crystal & system & theory & remark & result \\
\hline
hydroxylated monoclinic HfO2(-111), with 2.3 terminal OH and 2.3 bridging OH per nm² & reaction O-TiCl3* + H2O → O-TiCl2(OH)* + HCl (co-reactant's ligand exchange; following O-H* + TiCl4 → O-TiCl3* + HCl; the grafted Ti is bonded to two O of the surface), 1.31 nm² cell & r²SCAN+rVV10 & the saddle covers only part of the step & Δμ_z per cell at the TS relative to the surface before reaction (z along the outward normal) 0.30 e Å \\
dimerized Si₀.₅Ge₀.₅(100)-(2×1) with all dimer atoms singly capped by hydrogen & etch step (*Ge)2(*SiH)Ge• + CHF3(g) → (*Ge)2(*SiH)GeF + CHF2(g) (the dangling bond taking F from CHF3), periodic slab with a lateral area of 1.22 nm² & r²SCAN+rVV10 & one random arrangement of the alloy & transition-state shift in the cell's outward dipole moment, referenced to the surface before the step 0.19 e Å; Hirshfeld charge at the saddle point on the Ge atom taking part in the reaction 0.10 e; Hirshfeld charge at the saddle point on the C atom taking part in the reaction 0.22 e; Hirshfeld charge at the saddle point on the F atom taking part in the reaction -0.21 e; Δμ per cell along the outward normal (final minus initial surface, any gaseous product removed) -0.21 e Å \\
clean Si(001)-2×1, strained by +3.0% in its plane & neutral C atom on Si's site, periodic cell with a 2.51 nm² cross section & r²SCAN+rVV10 & a bare dimer is flat rather than buckled in some state; on this stretched face a flat dimer may be lower & change in the cell's outward dipole (with C in the top atomic layer, from the slab with C in the ninth atomic layer) 0.05 e Å; change in the cell's outward dipole (with C in the second atomic layer, from the slab with C in the ninth atomic layer) 0.02 e Å; change in the cell's outward dipole (with C in the third atomic layer (between the dimer rows), from the slab with C in the ninth atomic layer) 0.08 e Å; change in the cell's outward dipole (with C in the third atomic layer (under a dimer row), from the slab with C in the ninth atomic layer) 0.12 e Å; change in the cell's outward dipole (with C in the fourth atomic layer (between the dimer rows), from the slab with C in the ninth atomic layer) 0.04 e Å; change in the cell's outward dipole (with C in the fourth atomic layer (under a dimer row), from the slab with C in the ninth atomic layer) 0.08 e Å \\
β-Si3N4(0001) with 6.0 NH2 and 6.0 NH per nm² & etch step (*N)2(*NH)Zr(NH2) + HF(g) + H2O(g) → (*N)2(*NH)ZrF + H2O(g) + NH3(g) (HF replacing NH2, with H2O as the proton's relay; Zr in place of the reacting Si atom; the site also has a dative bond to *NH), 1.50 nm² cell & r²SCAN+rVV10 & the saddle covers only a later part of the step; the saddle may be that of another motion & transition-state shift in the cell's outward dipole moment, referenced to the surface before the step 0.10 e Å \\
clean (110)-oriented GaP surface & reaction NH3(g) → NH2* + H* (dissociative adsorption; NH2 goes to the Ga atom and H to the P atom) at two bonded surface atoms (bare Ga and bare P), periodic cell with a 1.25 nm² cross section & r²SCAN+rVV10 & - & Δμ_z per cell at the TS relative to the surface before reaction (z along the outward normal) 0.19 e Å; outward dipole moment change of the cell, from the pre-step surface to the adsorbed products -0.01 e Å \\
H-terminated Si(100)-(2×1) with one H per dimer atom & reaction Si-H* + Si(NMe2)4 → Si-Si(NMe2)3* + HNMe2 (ligand exchange on a hydrogen-ended surface), periodic cell with a 1.18 nm² cross section & r²SCAN+rVV10 & the saddle covers only part of the step & Δμ_z per cell at the TS relative to the surface before reaction (z along the outward normal) 0.52 e Å; TS partial charge on the reacting H atom (Hirshfeld partitioning) 0.08 e; TS partial charge on the reacting N atom (Hirshfeld partitioning) -0.09 e \\
(101) surface of α-cristobalite SiO₂ with a single-silanol density of 4.9 nm⁻² & etch step (*O)SiF(CH3)2 + HF(g) + H2O(g) → *OH + H2O(g) + SiF2(CH3)2(g) (HF breaking the last Si-O back bond, with H2O as the proton's relay), periodic slab with a lateral area of 1.63 nm² & r²SCAN+rVV10 & - & Δμ per cell along the outward normal (final minus initial surface, any gaseous product removed) -0.32 e Å \\
H-terminated Ge(100)-(2×1) (one H per dimer atom) & etch step (*Ge)2GeF2 + HF(g) + HF(g) → (*Ge)GeF3 + *GeH + HF(g) (HF breaking the Ge-Ge back bond, with a second HF as the proton's relay; once the site has reacted with 1 HF), periodic slab with a lateral area of 1.28 nm² & r²SCAN+rVV10 & - & transition-state shift in the cell's outward dipole moment, referenced to the surface before the step -0.41 e Å; Δμ per cell along the outward normal (final minus initial surface, any gaseous product removed) -0.13 e Å \\
hydroxylated rutile SnO2(110), with 4.7 terminal OH and 4.7 bridging OH per nm² & etch step *Sn + *OH + HBr(g) → *Sn-Br + H2O(g) (HBr turning OH into H2O), periodic slab with a lateral area of 1.29 nm² & r²SCAN+rVV10 & sensitive to the slab's thickness & Δμ per cell along the outward normal (final minus initial surface, any gaseous product removed) -0.14 e Å \\
hydroxylated α-Al₂O₃ (0001) with terminal and bridging OH densities of 5.1 and 5.1 nm⁻² respectively & reaction O-H* + SiH2Cl2 → O-SiH2Cl* + HCl (first ligand exchange), periodic cell with a 1.37 nm² cross section & r²SCAN+rVV10 & - & reaction-induced change in the cell's outward surface dipole, with any gaseous byproduct removed, relative to the surface before the step 0.02 e Å \\
a-Si₂N₂O slab carrying 1.7 NH₂, 3.4 OH and 3.4 NH per nm² of surface & etch step (*N)(*O)2SiF + HF(g) + NH3(g) → (*N)(*O)SiF2 + *OH + NH3(g) (HF breaking the Si-O back bond, with NH3 as the proton's relay), reactive Si (initial bond lengths to F, O, O, N of 1.59, 1.62, 1.62, 1.70 Å), scission of the 1.62 Å bond, 1.18 nm² supercell & r²SCAN+rVV10 & one patch of a glass that a learned potential made; one site of one small amorphous model; the saddle covers only a later part of the step; the surface is metastable, as it has a lower form & transition-state shift in the cell's outward dipole moment, referenced to the surface before the step 0.17 e Å; Hirshfeld charge at the saddle point on the O atom taking part in the reaction -0.23 e; Hirshfeld charge at the saddle point on the Si atom taking part in the reaction 0.54 e; Hirshfeld charge at the saddle point on the F atom taking part in the reaction -0.19 e; Hirshfeld charge at the saddle point on the N atom taking part in the reaction -0.22 e \\
pristine (001) facet of monoclinic-phase ZrO₂ & etch step *ZrBr + HBr(g) → *ZrBr-Br + H (on 1 O), where Br is shared with Zr (HBr splitting its H-Br bond; once the site has reacted with 1 HBr), periodic slab with a lateral area of 1.07 nm² & r²SCAN+rVV10 & the saddle may be that of another motion; the surface is metastable, as it has a lower form & transition-state shift in the cell's outward dipole moment, referenced to the surface before the step 0.08 e Å \\
clean bixbyite Y₂O₃(111) surface & etch step CH3Cl(g) → CH3 (on 1 O) + Cl (on 3 Y) (CH3Cl breaking its C-Cl bond), periodic slab with a lateral area of 1.94 nm² & r²SCAN+rVV10 & - & change in surface-normal dipole per cell with products adsorbed vs. the pre-reaction surface (outward positive) -0.05 e Å \\